Calculated properties

crystal & symmetry & method & result \\
\hline
Hf2ZrB6 & P6/mmm & DFT-r2SCAN & Im ε_inter at ħω = 3 eV 14; Im ε_inter at ħω = 5 eV 8.0 \\
orthorhombic Cs3TiF8 & No. 63 & DFT-r2SCAN & electron effective mass along c 42 m_0 \\